First-principles data

rhombohedral bismuth ferrite | vdW-DF-cx | maximum site-projected spin moment 3.594 μB; vs experiment: ordered moment = 3.8 μB (for Fe, approximate)
Cr3Ni5 (Cmmm) | PBEsol (remark: doubtful) | electronic density of states near the Fermi level (within about 0.4 eV) 1.245 states/eV per atom | spin polarization ratio near the Fermi energy 33.43 % | maximum site-projected spin moment 1.564 μB
WMo2S6 (Cm), atomically thin sheet, 1 ML | mBEEF | electron affinity 4.6 eV
Pt7Ag5 (C2/m) | EAM (force field) | compression modulus 217 GPa
Mg6Y6PdPtAg2Al2 (P-6) | HSE06 | electronic density of states near the Fermi level (within about 0.4 eV) 0.505 states/eV per atom
CsMgBr3 (cesium magnesium bromide) (P63/mmc), (10-10) surface plane, film 6.5 angstroms in thickness | PBEsol+D3(BJ) | electron affinity 0.9 eV
Ag2CdGeSe3Te(010) (Cm), film 4.2 angstroms in thickness | LDA (remark: doubtful: it includes the strain energy of another functional's geometry) | γ_surf 0.5 J/m^2
ordered Cd0.2Zn0.8Se0.8Te0.2(010) (Imm2), film 4.1 angstroms in thickness | r2SCAN+D3(BJ) (remark: doubtful: it includes the strain energy of another functional's geometry) | γ_surf 0.4 J/m^2
Cd6S5Se (R3) | HSE06 | theoretical largest Eg near the Fermi energy 2.043 eV | theoretical energy of the lowest unoccupied state relative to the highest occupied state 2.043 eV
Bi2O2Te (bismuth oxytelluride) (I4/mmm), selenium dopant on a tellurium site, 1 out of 5 | r2SCAN | substitution energy -0.4 eV
CaPS3 (R-3), sheet, 1 layer | r2SCAN+D3(BJ) | mh* (harmonic average over directions) 1.976 m₀
KFeCr2O8 (C2/m) | PBEsol+DMFT (remark: not the ground state) | largest screened d-shell local moment in the paramagnetic phase 4.540 μB | max. d-shell μ_inst 4.591 μB
Ba2CuO3 (Immm) | PBEsol+DMFT | largest screened d-shell local moment in the paramagnetic phase 0.052 μB | max. d-shell μ_inst 0.692 μB
AgCd2AlO4 (I-42m) | LDA (remark: doubtful: it includes the strain energy of another functional's geometry) | ΔHf -1.6 eV atom⁻¹
YNiSiN(100) (P4/nmm), film 7.2 angstroms in thickness | HSE06 | work function Φ 3.4 eV
TaOsSb(110) (F-43m), film 6.5 angstroms in thickness | HSE06 | theoretical energy gap 0.0 eV
Ir3Zn2 (R-3m) | r2SCAN+SOC | electronic density of states near the Fermi level (within about 0.4 eV) 0.605 states/eV per atom
Ni6SnSe2(100) (I4mm), film 5.5 angstroms in thickness | r2SCAN+rVV10 | work function Φ 4.7 eV
LiAcSbH (P3m1), neutral oxygen interstitial, 32-atom cell, μi = μi(pure element) | r2SCAN | ΔEf -3.3 eV
RaMnSbF(100) (P4/nmm), film 4.5 angstroms in thickness | r2SCAN (remark: not the ground state) | magnetization M 1.0 μB per atom
LaRh3In4 (Im-3m) | BEEF-vdW | ΔHf 0.0 eV atom⁻¹
Ba5InGa2 (Fmmm), zinc dopant on a gallium site, 1 out of 8 | r2SCAN+SOC | substitution energy 0.6 eV
MgLaPd2(10-10) (R-3m), film 7.8 angstroms in thickness | PBEsol | work function Φ 3.2 eV
La2SnO, thin film exposing the (001) face, thickness: approx. 9 Å, indexing: ordered cell, substitution: Y for outermost La | r2SCAN (remark: doubtful) | work function Φ 3.7 eV